When a Li_i center in FeSi-type RuSi (under the most favourable growth conditions for the dopant, Δμ_Li = -0.33 eV relative to the elemental phase) is calculated with r2SCAN with HSE06 band edges (remark: an unsure finite-size correction; a lower state may be missing; not checked against measurements), the E_form at the VBM (q = +1) is 2.54 eV, the E_form at the VBM (q = 0) is 3.19 eV and the formation energy for EF in the middle of the band gap is 2.91 eV.
When a Tc_Al center in alpha-Al2O3 (#167) (charge +3, spin 1/2, about C1 symmetry, nucleus: O with 3 Al at 1.91 to 2.12 Å and 1 Tc at 1.95 Å, 1.95 Å from the atom with the most spin) is calculated with HSE06 hybrid DFT, the ¹⁷O Fermi contact term is 1.00 MHz, the ¹⁷O anisotropic hfi parameter (A∥ − a)/2 is -5.18 MHz, the nuclear quadrupole coupling constant of ¹⁷O is -2.93 MHz, the quadrupole asymmetry parameter is 0.86, the Voronoi atomic spin population ρ is 0.024 electrons and the spin-up minus spin-down p occupation in the atom's PAW sphere is 0.010 electrons.
When the removal of one surface atom as NH3(g) on GaN(10-10) (one OH per top Ga, one H per top N) after HCl adsorption of 1.0 nm⁻² (periodic surface cell, 0.99 nm² in area) is calculated with rev-vdW-DF2//r2SCAN+rVV10 (remark: not checked against measurements; a rebuilt layer, which a real surface needn't reach; an upper bound), the lowest removal energy found among the sites, with any ligands supplied by the surface is 0.52 eV.
When a Pd_Zn center in ordered Mg0.5Zn0.5Se (#115) (alloy with an ordered atomic arrangement) is calculated with r2SCAN+rVV10 with HSE06 band edges (remark: less sure for a partly filled d or f shell; the host's gap may be too narrow), the (+/0) level relative to the valence band maximum is 0.62 eV, the donor ionization energy (+/0) is 2.32 eV, the acceptor ionization energy (0/−) is 1.69 eV and the (0/−) level's depth below the conduction band minimum is 1.26 eV.
We ran optB88-vdW//rev-vdW-DF2 on the HCOOH* → COOH* + H* step on an Ru(0001) slab with 3.1 Me-amd per nm² already adsorbed (1.59 nm² cell, Me-amd: N,N'-dimethylacetamidinate) (remark: not checked against measurements) and found that its reaction energy for separately adsorbed reactants and products is -0.73 eV.
We ran LC-ωPBE-D3(BJ)/SMD//B3LYP-D4 on the HfF3-NHHf(OH)3 + OH⁻ reaction in water (Hf–N cleavage, cluster model of an oxidized Hf nitride surface) (3 additional explicit water molecules, 1 M etchant, hydrolysis) (remark: this method missed its lab check; the change with temperature is unreliable; the metal has fewer neighbors than in many solids, so may react far more easily than its film; the metal may hold too few waters; ωB97M-V's barriers on metals are below measured ones; forms with a further bridge, which can be much lower, were left out) and found that its log10 of the pseudo-first-order Eyring rate constant per bond in s⁻¹ at 80 °C and 1 mol/L etchant is -0.7.
When an O atom (bonded to 2 In and 1 Ga at 1.86 to 2.19 Å) in amorphous In-Ga-Zn-O (In:Ga:Zn = 2:1:1) (pristine, quenched model 8) is calculated with r2SCAN meta-GGA (remark: such values missed their lab check; a learned potential made the glass), the NQCC C_Q for ¹⁷O is 3.60 MHz and the η (EFG) is 0.50.
We ran DD-PBE0 on HSE06 geometries on Sr on Hf's site next to interstitial H in HfO2 (Pca21) (charge 0, spin 1/2, about C1 symmetry, nucleus: Hf with 7 O at 2.01 to 2.32 Å, 2.09 Å from the atom with the most spin) (remark: this charge is never the stable one; the electron may be partly the host's own; the isotropic part lacks core polarization) and found that its isotropic hyperfine coupling constant of ¹⁷⁷Hf is -23.5 MHz and its dipolar ¹⁷⁷Hf hyperfine coupling constant T (A∥ = a_iso + 2T) is -0.91 MHz.
We ran PBEsol on r2SCAN geometries on a Re_Ti center in TiSi (#62) (chemical potentials bounded by the elemental phases or spontaneous vacancy formation, competing compounds not considered) (remark: not checked against measurements) and found that its defect formation energy of dissolved Re, Ti-rich chemical potentials, bulk Re reference is 1.77 eV and its defect formation energy of dissolved Re, Si-rich chemical potentials, bulk Re reference is 0.06 eV.
When one Si atom on free-standing monolayer h-BN with a six-atom pore (one ring) whose 6 edge atoms are each terminated by one H (at its landing site) is calculated with r2SCAN+rVV10, the net spin moment is 0.00 Bohr magnetons.
When S diffusion along the Σ3(112)[1-10] symmetric tilt GB in bcc Mo is calculated with r2SCAN meta-GGA (remark: this method missed its lab check), the energy of the segregated solute minus that at its most stable site in bulk Mo is -0.66 eV.
When a Zn atom (bonded to 4 O; 2.67 Å from the defect) at interstitial H (charge +1; as a hydroxyl; nearest metals In at 2.3 Å, In at 2.5 Å, In at 2.6 Å, Zn at 2.7 Å and In at 2.8 Å) in amorphous In-Ga-Zn-O (In:Ga:Zn = 3:2:1) is calculated with HSE06 on r2SCAN geometries (remark: such values missed their lab check; a learned potential made the glass), the ⁶⁷Zn quadrupole coupling C_Q (eQV_zz/h) is -20.2 MHz.
We ran ωB97M-V//ωB97X-D3(BJ) on the reactant complex of the gas-phase protolysis Zr(CH3O)Cl3 + CH3OH → Zr(CH3O)2Cl2 + HCl (singlet) (remark: not checked against measurements) and found that its relative enthalpy ΔH at 298 K (isolated reactants taken as zero) is -80.4 kJ/mol.
We ran r2SCAN on HSE06 geometries on Sr on Al's site in wurtzite AlN (P63mc) (charge +1, spin 1, about Cs symmetry, nucleus: N with 4 Al at 1.86 to 1.91 Å, 2.77 Å from the atom with the most spin, mean of 2 alike) and found that its ¹⁴N NQCC is -0.09 MHz and its Voronoi atomic spin population ρ is 0.063 electrons.
We ran harmonic transition-state theory on optB88-vdW//rev-vdW-DF2 on the reaction ZrCpCl3* → ZrCl3* + (Cp)* on Al-terminated D023-ZrAl3(110) (remark: the same calculation in rev-vdW-DF2 missed its lab check on barriers; DFT didn't follow the whole path) and found that its decadic logarithm of the forward rate coefficient in s⁻¹ at 200 °C is 1.0, its decadic logarithm of the forward rate coefficient in s⁻¹ at 300 °C is 3.2, its decadic logarithm of the forward rate coefficient in s⁻¹ at 400 °C is 4.8, its log10 of the backward rate constant in site⁻¹ s⁻¹ at 300 °C and unit coverages is 6.1 and its reactive sticking coefficient at 300 °C (log10) is -1.3.
When the reaction Ti(CH3CH(CH3)O)4* → Ti(CH3CH(CH2)O)(CH3CH(CH3)O)3* + H* on Si/Ti-terminated Ti5Si3(0001) is calculated with optB88-vdW//rev-vdW-DF2 (remark: this method puts whole depositions too far uphill; the program warned about an electronic state), the reaction energy for separately adsorbed reactants and products is -1.20 eV.